Simulation summary

DD-PBE0 on HSE06 geometries gives a Tc substitutional on Hf in monoclinic HfO2 (charge -1, spin 1, about C1 symmetry, nucleus: O with 2 Hf at 2.03 to 2.10 Å and 1 Tc at 2.09 Å, 2.09 Å from the atom with the most spin) an isotropic ¹⁷O hyperfine constant A_iso of 2.23 MHz, an axial component of the ¹⁷O hyperfine tensor, (A∥ − A_iso)/2 of -2.58 MHz, a quadrupolar coupling constant χ of oxygen-17 of -2.92 MHz and an integrated spin magnetization in the atom's Voronoi volume of 0.040 electrons.